| formula | symmetry | system | functional | result |
|---|---|---|---|---|
| MoSi2-type Hf2Cu | - | Zr_Hf defect, under -0.8% of biaxial strain in the (001) plane, 25% Zr | PBEsol | density of states within about 0.4 eV of the Fermi level 0.632 states/eV per atom |
| NaLiAg6I8 | F-43m | - | PBE+D3 | mean electron effective mass 0.22 m_e |
| (110)-oriented Ti2AgCu surface | P4mm | 4.5 Å film | PBE | work function 4.2 eV |
| tetragonal tin monoxide | - | - | revPBE+D3 | density of states within about 0.2 eV of the Fermi level 0.038 states/eV per atom |
| (110)-oriented Li3Cd surface | Fm-3m | 7.0 Å film | PET-OMAD-S (machine-learned potential) | surface energy 0.6 J/m2 |
| WIrO4 | Cmmm | (010) surface, 13.3 Å film | LDA | density of states within about 0.2 eV of the Fermi level 0.355 states/eV per atom |
| TiSi2 | - | (001) film, about 9 Å thick | PBEsol | density of states within about 0.2 eV of the Fermi level 0.768 states/eV per atom |
| In3GaAs2Sb2 | Pm | Te_As defect (5-fold site), 1 in 8 | PBEsol | density of states within about 0.4 eV of the Fermi level 0.391 states/eV per atom |
| (001)-oriented FeSi-type ruthenium monosilicide surface | P2_13 | 7.1 Å film | HSE06 | work function 4.7 eV |
| (100)-oriented YSc2InN4 surface | I-4m2 | 4.6 Å film | PBEsol | mean distance to the nearest neighbour 2.166 Å; distance between the film's outermost nuclei 2.685 Å; shortest distance between two atoms 2.084 Å |
| Mg4Ni3 | C2/m | - | PET-OMat-S (machine-learned potential) | formation energy -0.1 eV/atom |
| NbWS4 | Cm | two-dimensional (2D) nanosheet, 1 layer | LDA | work function 6.2 eV |